DFT results

Crystal & Symmetry & System & Method & Result \\
\hline
LuInO3 & Ibca & temperature: 300 & DFT (r2SCAN) & max. principal κ_L (300 K, BTE, r2SCAN) 10.97 W m⁻¹ K⁻¹; isotropic average of the lattice thermal conductivity tensor at 300 K without isotopic disorder (phonon Boltzmann equation, r2SCAN meta-GGA) 10.38 W m⁻¹ K⁻¹; four-phonon scattering fraction for heat-carrying modes at 300 K from the Boltzmann transport equation with r2SCAN 2.9 %; phonon MFP at 50% of cumulative κ_L at 300 K from the Boltzmann transport equation with r2SCAN 114.7 nm; phononic thermal conductivity κ_ph parallel to the crystallographic a axis at 300 K from the BTE at the r2SCAN level 10.97 W m⁻¹ K⁻¹; lattice thermal conductivity along the b axis at 300 K (BTE, r2SCAN) 10.43 W m⁻¹ K⁻¹ \\
SrLa₃Te₄ & Cmmm, No. 65 & - & r²SCAN+rVV10 & G 27 GPa; Young's modulus 70 GPa \\